the coincidence interface of W(110) with Al-terminated α-Al2O3(0001), matched at 11:4 surface cells, rotated by 7.1°, Al2O3 strained by 3% and -3.4% by DFT (r2SCAN) (remark: an idealized interface; the partner is strained, as a thick film wouldn't be) -> shortest W-Al distance across the interface 2.77 Å, shortest W-O distance across the interface 2.07 Å